Calculated properties

[GGA-PBEsol] Sc2BiO2 (I4/mmm): formation energy per atom = -2.6 eV atom⁻¹
[r²SCAN] Ta2Ca3O8 (I41/a): formation energy per atom = -3.3 eV atom⁻¹